Calculations on interstitial H in LiCuZnTe2 in P-4m2 with r2SCAN, against HSE06's band edges yield a defect's donor level, below the conduction-band bottom of 1.15 eV, a defect's acceptor level, above the valence-band top of 0.61 eV, a defect's deepest level, from the nearer band edge of 0.61 eV and a formation energy of interstitial H⁺ at the valence-band top of 1.30 eV.

Calculations on the hydrogen interstitial in Al$_3$Cu$_2$Ni in P$\bar{3}$m1 with r2SCAN meta-GGA yield a volume that one added H atom takes up of 4.5 Å³ and a change of the cell's net moment with one H atom added of 0.00 μB.

With r2SCAN+rVV10, we obtain for the Ta$_2$SnSeS$_4$ (001) surface in P$\bar{1}$ a work function of 5.98 eV.

Calculations on TiVO4 in Pmm2 with r2SCAN+rVV10 (remark: the magnetic order is undecided) yield a magnetic moment of 0.17 μB per atom.

Calculations on the InTlCl$_2$ (210) surface in P2$_1$3 with r2SCAN+rVV10 yield a surface energy of 0.25 J/m².

With r2SCAN meta-GGA, we obtain for the (10-12) surface of Hf4Ge2N3 in P-3m1 a work function of 4.00 eV.

Calculations on the Al$_{13}$Li$_{12}$O$_{26}$ (010) surface in P$\bar{1}$ with r2SCAN meta-GGA yield a surface energy of 1.61 J/m².

Calculations on Cu2Re3N6 in P63/mcm with r2SCAN meta-GGA yield a bulk modulus of 233 GPa.

Calculations on BaCs$_2$O$_2$ in R$\bar{3}$m with r2SCAN+rVV10 yield a magnetic moment of 0.00 μB per atom.

Calculations on Al$_4$CuFe$_3$ in P4/mmm with r2SCAN meta-GGA yield a formation energy of -0.23 eV per atom.

With r2SCAN+rVV10, we obtain for the (0001) surface of RbNbSeS in P63mc (remark: may be polar) a surface energy of 0.55 J/m².

Calculations on a neutral B vacancy in EuB2O4 in C2/c with r2SCAN meta-GGA yield a change of the net moment by a vacancy of -3 μB.

Calculations on Zr3Pb2C2 in R-3m with r2SCAN meta-GGA yield a density of 8.89 g/cm³, an energy above competing phases of 80 meV/atom, a cohesive energy of 6.11 eV/atom and a states at Fermi level of 0.30 per eV per atom.

With DFT (PBEsol), we obtain for NbHfN$_2$ in P$\bar{3}$m1 a volume of 11.2 Å³ per atom.

Calculations on Cs$_2$Sr$_3$Ti$_4$O$_{13}$H$_2$ in Fmm2 with r2SCAN+rVV10 yield a volume of 13.0 Å³ per atom.

With r2SCAN meta-GGA, we obtain for the Cu$_2$PbO$_2$ (021) surface in C2/c a surface energy of 0.63 J/m².